DFT results

At the DD-PBE0 on HSE06 geometries level, the complex formed by scandium replacing aluminum and beryllium replacing aluminum (Sc(Al)–Be(Al)) in wurtzite aluminum nitride (space group P6₃mc, No. 186) (charge +1, spin 1, about C1 symmetry, nucleus: N with 1 Be at 1.71 Å, 2 Al at 1.94 to 1.97 Å and 1 Sc at 2.14 Å, 3.23 Å from the atom with the most spin) shows a ¹⁴N isotropic hyperfine coupling constant of 12.3 MHz, a nitrogen-14 anisotropic hyperfine parameter (A∥ − a)/2 of 15.7 MHz, a quadrupolar coupling constant C_Q for nitrogen-14 of 4.78 MHz and a Voronoi spin population of the atom of 0.683 electrons.
At the HSE06 hybrid DFT level, the complex formed by beryllium replacing boron and aluminum replacing boron (Be(B)–Al(B)) in h-boron nitride (at the measured lattice, charge +1, spin 1, about C1 symmetry, nucleus: N with 2 B at 1.42 to 1.44 Å and 1 Al at 1.78 Å, 2.83 Å from the atom with the most spin) shows a ¹⁴N isotropic hyperfine coupling constant of 3.41 MHz, a nitrogen-14 anisotropic hyperfine parameter (A∥ − a)/2 of 5.27 MHz, a quadrupolar coupling constant C_Q for nitrogen-14 of -2.01 MHz, an asymmetry parameter of the electric-field-gradient (EFG) tensor of 0.89, a Voronoi spin population of the atom of 0.207 electrons and a spin-up minus spin-down s occupation in the atom's PAW sphere of 0.005 electrons.
At the r2SCAN on HSE06 geometries level, rhenium replacing gallium (Re(Ga)) in wurtzite gallium nitride (charge +2, spin 1, about C3v symmetry, nucleus: N with 4 Ga at 1.93 to 1.96 Å, 3.77 Å from the atom with the most spin, mean of 6 alike) (remark: in a test radical the isotropic part was over 25% off the all-electron value) shows a ¹⁴N isotropic hyperfine coupling constant of 0.91 MHz and a nitrogen-14 anisotropic hyperfine parameter (A∥ − a)/2 of 0.14 MHz.